First-principles data

According to PBE+D3(BJ), a sheet of 2H-WSSe (P63mc) (3 layers) (remark: doubtful) has an ionization potential of 5.68 eV.